Simulation summary

We ran HISS on the H-decorated V_Ga near the Si3N4/polar-face Al0.25Ga0.75N interface (3.2 Å into the Al0.25Ga0.75N from interface 1, the metal face, (0001), of Al0.25Ga0.75N against Si3N4) (remark: one site in one model; not checked against measurements) and found that its E_bind of H (isolated-atom reference, positive = stable against loss of the atom), same charge 0 with and without the atom is 4.94 eV, its E_bind of H (isolated-atom reference, positive = stable against loss of the atom), same charge -1 with and without the atom is 5.03 eV, its E_bind of H (isolated-atom reference, positive = stable against loss of the atom), same charge -2 with and without the atom is 5.05 eV, its H binding energy Eb (free-atom reference, positive if bound, EF at Al0.25Ga0.75N midgap) is 5.03 eV and its Eb vs. free H atom (EF = Ec of Al0.25Ga0.75N, > 0 if bound) is 3.32 eV.
When O on N's site with added H near the interface of Al2SiO5 on GaN(0001) (4.1 Å into the GaN from interface 1, the Ga face, (0001), of GaN against Al2SiO5) is calculated with HSE06 (remark: one site in one model; its depth differs with its charge; not checked against measurements), the energy gain upon attaching an isolated hydrogen atom with the electron chemical potential at the VBM of GaN is 3.24 eV and the H binding energy Eb (free-atom reference, positive if bound, EF at GaN midgap) is 1.63 eV.
We ran HISS on C on N's site with added H near the interface of Si3N4 on the polar faces of GaN (3.9 Å into the GaN from interface 1, the Ga face, (0001), of GaN against Si3N4) (remark: one site in one model; not checked against measurements) and found that its E_bind of H (isolated-atom reference, positive = stable against loss of the atom), same charge 0 with and without the atom is 3.41 eV, its energy gain upon attaching an isolated hydrogen atom with the electron chemical potential at the VBM of GaN is 3.41 eV, its H binding energy Eb (free-atom reference, positive if bound, EF at GaN midgap) is 2.64 eV and its Eb vs. free H atom (EF = Ec of GaN, > 0 if bound) is 0.61 eV.
When a Si dangling bond (backed by two Si and one O) with added H near the interface of Al-doped HfO2/SiO2 on Si(001) (0.6 Å into the Si from interface 1, the upper (001) face of Si against SiO2) is calculated with r²SCAN (remark: one site in one model; a lower structure may be missing; the same calculation in HSE06 missed its lab check), the E_bind of H (isolated-atom reference, positive = stable against loss of the atom), same charge 0 with and without the atom is 3.64 eV, the binding energy relative to an isolated H atom with the Fermi level at the Si valence band maximum (positive = bound) is 3.57 eV, the Eb vs. free H atom (EF at Si midgap, positive if bound) is 3.64 eV and the H detachment energy to a free atom (electron chemical potential at the Si conduction band bottom, positive if bound) is 3.64 eV.
When C_O with added H near the a-SiO2/a-InGaZnO4 interface (1.7 Å into the amorphous InGaZnO4 from interface 1) is calculated with HISS (remark: one site in one model; not checked against measurements), the E_bind of H (isolated-atom reference, positive = stable against loss of the atom), same charge -1 with and without the atom is 4.20 eV and the detachment energy of hydrogen as a free atom when the Fermi level lies at the conduction band edge of amorphous InGaZnO4 is 4.20 eV.
We ran r²SCAN on P on Si's site with added H near the interface of Si3N4 on Si(001) (1.2 Å into the Si from interface 1) (remark: one site in one model; not checked against measurements) and found that its E_bind of H (isolated-atom reference, positive = stable against loss of the atom), same charge +1 with and without the atom is 1.69 eV, its E_bind of H (isolated-atom reference, positive = stable against loss of the atom), same charge 0 with and without the atom is 3.09 eV, its binding energy relative to an isolated H atom with the Fermi level at the Si valence band maximum (positive = bound) is 1.94 eV, its Eb vs. free H atom (EF at Si midgap, positive if bound) is 2.31 eV and its H detachment energy to a free atom (electron chemical potential at the Si conduction band bottom, positive if bound) is 2.69 eV.
When H at a regular Si–Si bond near the interface of SiO2 on relaxed (unstrained) Si0.5Ge0.5(001) (0.7 Å into the Si0.5Ge0.5 from interface 2) is calculated with r²SCAN (remark: one site in one model; not checked against measurements), the E_bind of H (isolated-atom reference, positive = stable against loss of the atom), same charge 0 with and without the atom is 1.34 eV, the energy gain upon attaching an isolated hydrogen atom with the electron chemical potential at the VBM of Si0.5Ge0.5 is 1.64 eV and the H binding energy Eb (free-atom reference, positive if bound, EF at Si0.5Ge0.5 midgap) is 1.34 eV.
When N_O with added H near the a-HfO2/a-In2O3 interface (2.3 Å into the amorphous In2O3 from interface 1) is calculated with HISS (remark: one site in one model; includes a wider rearrangement of the stack; the passivant doesn't stay bonded at the defect; its depth differs with its charge; not checked against measurements), the E_bind of H (isolated-atom reference, positive = stable against loss of the atom), same charge +5 with and without the atom is 3.64 eV, the E_bind of H (isolated-atom reference, positive = stable against loss of the atom), same charge +1 with and without the atom is 4.06 eV, the H binding energy with EF at the valence band edge of a-In2O3 (free-atom reference, positive = bound) is 6.49 eV, the binding energy with respect to atomic H (positive = exothermic binding) at EF = EV + Eg/2 of amorphous In2O3 is 5.01 eV and the detachment energy of hydrogen as a free atom when the Fermi level lies at the conduction band edge of amorphous In2O3 is 4.26 eV.
We ran HISS on the oxygen vacancy with an added hydrogen atom near the interface of amorphous Al2O3 deposited on β-Ga2O3(-201) (6.0 Å into the β-Ga2O3 from interface 1) (remark: one site in one model; the passivant doesn't stay bonded at the defect; not checked against measurements) and found that its E_bind of H (isolated-atom reference, positive = stable against loss of the atom), same charge +2 with and without the atom is 1.23 eV.
When near-interface P_Si–H complex in SiO2/Si(001) model 3 (7.7 Å into the Si from interface 1) is calculated with r²SCAN (remark: one site in one model; not checked against measurements), the E_bind of H (isolated-atom reference, positive = stable against loss of the atom), same charge +1 with and without the atom is 0.84 eV.
When missing O atom with H added, near the boundary of amorphous HfO2 on amorphous SiO2 (0.3 Å into the amorphous HfO2 from interface 1) is calculated with HISS (remark: one site in one model; its depth differs with its charge; not checked against measurements), the E_bind of H (isolated-atom reference, positive = stable against loss of the atom), same charge -1 with and without the atom is 3.48 eV and the detachment energy of hydrogen as a free atom when the Fermi level lies at the conduction band edge of amorphous HfO2 is 2.83 eV.
When W_Zn with added H near the a-Al2O3/a-InGaZn4O7 interface (2.7 Å into the amorphous InGaZn4O7 from interface 1) is calculated with r²SCAN (remark: one site in one model; not checked against measurements), the E_bind of H (isolated-atom reference, positive = stable against loss of the atom), same charge +4 with and without the atom is 0.79 eV.
We ran HISS on nitrogen substituting for silicon with added hydrogen close to the interface between HfO2 and Si(001) (2.1 Å into the Si from interface 1, the upper (001) face of Si against HfO2) (remark: one site in one model; its depth differs with its charge; not checked against measurements) and found that its E_bind of H (isolated-atom reference, positive = stable against loss of the atom), same charge +1 with and without the atom is 2.59 eV and its binding energy relative to an isolated H atom with the Fermi level at the Si valence band maximum (positive = bound) is 3.61 eV.
We ran r²SCAN on N_O with added H near the a-Al2O3/a-InGaZnO4 interface (2.7 Å into the amorphous InGaZnO4 from interface 2) (remark: one site in one model; includes a wider rearrangement of the stack; the passivant doesn't stay bonded at the defect; an unsure charge correction; its depth differs with its charge; not checked against measurements) and found that its E_bind of H (isolated-atom reference, positive = stable against loss of the atom), same charge +2 with and without the atom is 3.65 eV.